First-principles data

According to r2SCAN, vacancy-assisted osmium migration in niobium disilicide (space group P6$_2$22) (on Nb's site, paired with a vacancy of Nb) has a Bader charge of Os (at the transition state) of -1.08 e, a magnetic moment of Os (at the transition state) of 0 μB, a relaxation volume (at the transition state) of -2.4 Å³, a shortest Os-Si distance (at the transition state) of 2.54 Å and a shortest Os-Nb distance (at the transition state) of 3.15 Å.

According to r2SCAN, Os migration by the vacancy mechanism in Mo3Si (space group Pm-3n) (on Mo's site, paired with a vacancy of Mo) has a Bader charge of Os (at the transition state) of -1.12 e, a magnetic moment of Os (at the transition state) of 0 μB, a relaxation volume (at the transition state) of -3.1 Å³, a shortest Os-Mo distance (at the transition state) of 2.47 Å and a shortest Os-Si distance (at the transition state) of 2.55 Å.

According to r2SCAN, Os on Al's site in Mo3Al (space group Pm-3n) has a Bader charge of Os of -1.24 e, a magnetic moment of Os of 0 μB, a relaxation volume of 1.9 Å³ and a shortest Os-Mo distance of 2.76 Å.

According to r2SCAN, Os on Al's site in AuAl2 (space group Fm-3m) has a Bader charge of Os of -0.47 e, a magnetic moment of Os of 0 μB, a relaxation volume of -1.0 Å³, a shortest Os-Au distance of 2.65 Å and a shortest Os-Al distance of 2.94 Å.